DFT results

formula; symmetry; case; functional; mean outward relaxation of the nearest neighbours around the defect [Å]; largest displacement of a host atom [Å]
ilmenite-type manganese metastannate; R-3; neutral antisite Sn on the Mn sublattice, 40-atom supercell; r²SCAN; 0.115; 0.234
Al4P3As; Amm2; neutral P vacancy (site 1 of 2), 32-atom cell; PBE; -0.137; 0.628
rubidium nickel trichloride; P6_3/mmc; neutral Rb vacancy defect, 30-atom supercell; r²SCAN; 0.041; 0.066
GeSb2S4; R3m; neutral Ge vacancy defect, 28-atom supercell; rev-vdW-DF2; -0.102; 0.912
Si6Ge5Sn; P3m1; neutral Si vacancy defect (site 2 of 6), 36-atom supercell; r²SCAN; -0.544; 2.063
ZrTi2N3; P-3m1; neutral Zr vacancy defect, 24-atom supercell; PBEsol; 0.041; 0.086
ordered Hf0.5Zr0.5Fe2; P-6m2; neutral Hf vacancy defect, 36-atom supercell; PBEsol; -0.038; 0.379
MnNiF4; Cmmm; neutral antisite Mn on the Ni sublattice, 24-atom supercell; PBEsol; 0.065; 0.086
Zr4Co7Si6; Im-3m; neutral antisite Si on the Co sublattice (6-fold site), 34-atom supercell; r²SCAN; 0.081; 0.081
GeSb2Se2Te2; R3m; neutral Sb vacancy defect (next to 3 Se and 3 Te), 28-atom supercell; rev-vdW-DF2; -0.039; 0.189
ordered Si0.125Ge0.875; R3m; neutral Ge vacancy defect (site 3 of 3), 32-atom simulation cell, +1.6% equibiaxial strain parallel to (111); PBEsol; -0.202; 0.258
ordered Sn0.75Ge0.25O2; Cmmm; neutral O vacancy defect (site 3 of 3), 24-atom supercell; PBE; -0.078; 0.092
Sn2SeS3; P-3m1; neutral S vacancy, 36-atom cell; PBE+D3(BJ); 0.059; 0.568
AlSb2BiTe5; P3m1; neutral Te vacancy defect (site 3 of 5), 36-atom supercell; rev-vdW-DF2; -0.366; 0.367
ordered Zr0.5Ti0.5N; R-3m; neutral antisite Ti on the Zr sublattice, 28-atom supercell; PBEsol; -0.053; 0.053
K2SbNbO6; Pm; neutral O vacancy defect (site 5 of 5), 30-atom supercell; PBEsol; 0.046; 0.229
Al3As2Sb; I-4m2; neutral Sb vacancy defect, 30-atom supercell; PBEsol; -0.473; 0.572
ordered Cs2Hg0.5Cd0.5Te; R-3m; neutral antisite Cd on the Hg sublattice, biaxially strained by -2% in the (0001) plane ({111} in cubic notation), cell of 32 atoms; PBE; 0.011; 0.012
In2Ga2Se3Te; P3m1; neutral Se-on-Te antisite, 32-atom cell; PBE+D3(BJ); -0.036; 0.037
Zr2OsCu; P4/mmm; neutral Os vacancy defect, 32-atom supercell; PBE; -0.065; 0.068
Cu6Hg3As4S12; R3; neutral As vacancy (site 2 of 2), 25-atom cell; PBEsol; -0.095; 0.237
dialuminum triselenide; R3; neutral Se vacancy defect (site 3 of 4), 40-atom supercell; PBEsol; -0.280; 0.298
GeSi2C2Sn; Cm; neutral Ge vacancy, 36-atom cell; r²SCAN; -0.207; 0.401
ordered WS1.5Se0.5; P3m1; neutral antisite S on the W sublattice (next to 6 S), 24-atom supercell; r2SCAN+D3(BJ); 0.050; 0.141